1. C14H10BrN3 (Cc): r²SCAN+rVV10 n-type DOS effective mass 4.6 m₀, effective density of states at the conduction band edge at 300 K 2.5e+20 cm⁻³, splitting between the lowest and second-lowest conduction bands 0.01 eV, effective mass (holes) 4.2 m₀, hole density-of-states effective mass 7.0 m₀, effective density of states at the valence band edge at 300 K 4.7e+20 cm⁻³
2. rhombohedral CoTl3Rb3F8 (R-3m): r²SCAN+U n-type DOS effective mass 3.5 m₀, effective density of states at the conduction band edge at 300 K 1.6e+20 cm⁻³, energy offset of the next same-spin conduction band 0.48 eV, E_CBM(opposite spin) − E_CBM 0.04 eV, effective mass (holes) 16 m₀, hole density-of-states effective mass 11 m₀
3. triclinic CoZnGe2O6 (P-1): r²SCAN+U n-type DOS effective mass 0.32 m₀, effective density of states at the conduction band edge at 300 K 4.6e+18 cm⁻³, energy offset of the next same-spin conduction band 1.40 eV, hole density-of-states effective mass 21 m₀, effective density of states at the valence band edge at 300 K 2.5e+21 cm⁻³, splitting between the top valence band and the next same-spin band 0.01 eV
4. monoclinic Np2RhLi3Se6 (C2/m): r2SCAN meta-GGA n-type DOS effective mass 0.88 m₀, effective density of states at the conduction band edge at 300 K 2.1e+19 cm⁻³, energy offset of the next same-spin conduction band 0.25 eV, E_CBM(opposite spin) − E_CBM 0.16 eV, effective mass (holes) 2.0 m₀, hole density-of-states effective mass 2.2 m₀
5. orthorhombic ZnNdFrSe3 (Cmcm): r²SCAN+rVV10 n-type DOS effective mass 0.46 m₀, effective density of states at the conduction band edge at 300 K 7.9e+18 cm⁻³, splitting between the lowest and second-lowest conduction bands 0.38 eV, effective mass (holes) 0.77 m₀, hole density-of-states effective mass 1.4 m₀, effective density of states at the valence band edge at 300 K 4.2e+19 cm⁻³
6. triclinic C21H28Cl6O3 (P1): r²SCAN+rVV10 n-type DOS effective mass 7.1 m₀, effective density of states at the conduction band edge at 300 K 4.7e+20 cm⁻³, splitting between the lowest and second-lowest conduction bands 0.28 eV, effective mass (holes) 27 m₀, hole density-of-states effective mass 12 m₀, effective density of states at the valence band edge at 300 K 1e+21 cm⁻³
7. tetragonal Eu2BrClF2 (P4mm): r2SCAN meta-GGA n-type DOS effective mass 0.42 m₀, effective density of states at the conduction band edge at 300 K 6.8e+18 cm⁻³, energy offset of the next same-spin conduction band 0.52 eV, E_CBM(opposite spin) − E_CBM 0.34 eV, hole density-of-states effective mass 41 m₀, effective density of states at the valence band edge at 300 K 6.6e+21 cm⁻³
8. monoclinic Cs2PdC2O6 (C2/m): r2SCAN meta-GGA n-type DOS effective mass 6.8 m₀, effective density of states at the conduction band edge at 300 K 4.4e+20 cm⁻³, splitting between the lowest and second-lowest conduction bands 3.96 eV, effective mass (holes) 4.5 m₀, hole density-of-states effective mass 14 m₀, effective density of states at the valence band edge at 300 K 1.3e+21 cm⁻³
9. cubic potassium metatantalate: r2SCAN meta-GGA n-type DOS effective mass 1.5 m₀, effective density of states at the conduction band edge at 300 K 4.6e+19 cm⁻³, splitting between the lowest and second-lowest conduction bands 0.00 eV, effective mass (holes) 2.0 m₀, hole density-of-states effective mass 7.2 m₀, effective density of states at the valence band edge at 300 K 4.9e+20 cm⁻³
10. triclinic C15H26O3S (P1): r²SCAN+rVV10 n-type DOS effective mass 5.8 m₀, effective density of states at the conduction band edge at 300 K 3.5e+20 cm⁻³, splitting between the lowest and second-lowest conduction bands 0.25 eV, effective mass (holes) 11 m₀, hole density-of-states effective mass 9.3 m₀, effective density of states at the valence band edge at 300 K 7.1e+20 cm⁻³
11. C6H18Mn2O16 (P-1): r²SCAN+U+rVV10 n-type DOS effective mass 9.6 m₀, effective density of states at the conduction band edge at 300 K 7.4e+20 cm⁻³, energy offset of the next same-spin conduction band 0.23 eV, E_CBM(opposite spin) − E_CBM 0.00 eV, effective mass (holes) 13 m₀, hole density-of-states effective mass 7.5 m₀
12. pyrochlore mercury pyroantimonate: r2SCAN meta-GGA n-type DOS effective mass 0.18 m₀, effective density of states at the conduction band edge at 300 K 1.8e+18 cm⁻³, splitting between the lowest and second-lowest conduction bands 2.41 eV, effective mass (holes) 3.6 m₀, hole density-of-states effective mass 18 m₀, effective density of states at the valence band edge at 300 K 1.9e+21 cm⁻³